Computed values

gaseous TiCl3(NH2)⁻, doublet, anion of: amidotrichlorotitanium | ωB97X-D3(BJ) | zero-point energy E<sub>ZP</sub>: 0.752 eV | lowest harmonic frequency: 78 cm⁻¹ | max. harmonic vib. freq.: 3644 cm⁻¹
gaseous GeMe3(iPr)⁺, doublet, cation of: isopropyltrimethylgermane | ωB97X-D3(BJ) | zero-point energy E<sub>ZP</sub>: 5.511 eV
gaseous SnH2Me⁻, singlet, anion of: dihydrido(methyl)tin | ωB97X-D3(BJ) | zero-point energy E<sub>ZP</sub>: 1.259 eV | lowest harmonic frequency: 143 cm⁻¹ | max. harmonic vib. freq.: 3116 cm⁻¹
gaseous InH2(NHtBu), name: (tert-butylamido)dihydridoindium | ωB97X-D3(BJ) | zero-point energy E<sub>ZP</sub>: 4.104 eV